DFT results

LaMg3Ir (P21/m) was studied in r2SCAN meta-GGA, where its CIELAB lightness L* equals 82, its a* value equals -1, its color parameter b* equals 3 and its chroma C* equals 3.

NbFe$_4$In (F-43m) was studied in r2SCAN meta-GGA, where its CIELAB lightness L* equals 79, its a* value equals -1, its color parameter b* equals 2 and its chroma C* equals 2.

Within r²SCAN+U, chromium dioxide (Pnma) is found to have a CIELAB lightness L* of 40, an a* value of 18, a color parameter b* of -5 and a chroma C* of 18.

NbPdAu (I4mm) was studied in r2SCAN meta-GGA, where its CIELAB lightness L* equals 83, its a* value equals 1, its color parameter b* equals 11 and its chroma C* equals 11.

Within r2SCAN meta-GGA, PrIrGe$_2$ (Immm) is found to have a CIELAB lightness L* of 72, an a* value of 1, a color parameter b* of -1 and a chroma C* of 2.

Within r2SCAN meta-GGA, Ba$_2$CaPt$_4$In$_3$ (P-4m2) is found to have a CIELAB lightness L* of 77, an a* value of 0.00, a color parameter b* of 16 and a chroma C* of 16.

CrMnFe2 (P4mm) was studied in r2SCAN meta-GGA, where its CIELAB lightness L* equals 79, its a* value equals 1, its color parameter b* equals 3 and its chroma C* equals 3.

CaPd$_2$In$_7$ (I4/mmm) was studied in r2SCAN meta-GGA, where its CIELAB lightness L* equals 88, its a* value equals -3, its color parameter b* equals 2 and its chroma C* equals 4.

Within r2SCAN meta-GGA, CoZn$_3$ (P6$_3$/mmc) is found to have a CIELAB lightness L* of 80, an a* value of 2, a color parameter b* of 9 and a chroma C* of 9.

SrYMg$_2$Au$_4$ (R-3m) was studied in r2SCAN meta-GGA, where its CIELAB lightness L* equals 84, its a* value equals -5, its color parameter b* equals 14 and its chroma C* equals 15.

Within r2SCAN meta-GGA, Y$_3$RuIr$_2$ (P-3m1) is found to have a CIELAB lightness L* of 73, an a* value of 8, a color parameter b* of 14 and a chroma C* of 16.

Within r2SCAN meta-GGA, PdRhO$_2$ delafossite is found to have a CIELAB lightness L* of 66, an a* value of 4, a color parameter b* of 0.00 and a chroma C* of 4.

CaAu$_2$ZnGa (I-4m2) was studied in r2SCAN meta-GGA, where its CIELAB lightness L* equals 89, its a* value equals 1, its color parameter b* equals 5 and its chroma C* equals 5.

Within r2SCAN meta-GGA, La$_2$MgNi$_4$Si$_3$ (P-4m2) is found to have a CIELAB lightness L* of 75, an a* value of -2, a color parameter b* of 4 and a chroma C* of 4.

Tc$_3$Ir (P6$_3$/mmc) was studied in r2SCAN meta-GGA, where its CIELAB lightness L* equals 82, its a* value equals 0.00, its color parameter b* equals -7 and its chroma C* equals 7.

Within r2SCAN meta-GGA, PdTi$_3$S$_6$ (P-31c) is found to have a CIELAB lightness L* of 68, an a* value of 1, a color parameter b* of 6 and a chroma C* of 6.

Within r2SCAN meta-GGA, SnRuS (P2$_1$/c) is found to have a CIELAB lightness L* of 72, an a* value of -1, a color parameter b* of -3 and a chroma C* of 3.

Within r2SCAN meta-GGA, Pr$_3$Os (Pnma) is found to have a CIELAB lightness L* of 80, an a* value of 0.00, a color parameter b* of -2 and a chroma C* of 2.

Mg$_5$NbIr$_6$ (Immm) was studied in r2SCAN meta-GGA, where its CIELAB lightness L* equals 78, its a* value equals 0.00, its color parameter b* equals 2 and its chroma C* equals 2.

Pt$_3$P$_2$ (C2/c) was studied in r2SCAN meta-GGA, where its CIELAB lightness L* equals 79, its a* value equals -2, its color parameter b* equals 2 and its chroma C* equals 3.

PdAg2Zn (P4/mmm) was studied in r2SCAN meta-GGA, where its CIELAB lightness L* equals 84, its a* value equals 1, its color parameter b* equals 9 and its chroma C* equals 9.

Within r2SCAN meta-GGA, TaPd6Pt (I4/mmm) is found to have a CIELAB lightness L* of 83, an a* value of 1, a color parameter b* of 3 and a chroma C* of 3.

YZrGa4 (Immm) was studied in r2SCAN meta-GGA, where its CIELAB lightness L* equals 75, its a* value equals 1, its color parameter b* equals 0.00 and its chroma C* equals 1.

Within r2SCAN meta-GGA, WNiRhIr (I-4m2) is found to have a CIELAB lightness L* of 80, an a* value of 2, a color parameter b* of -4 and a chroma C* of 5.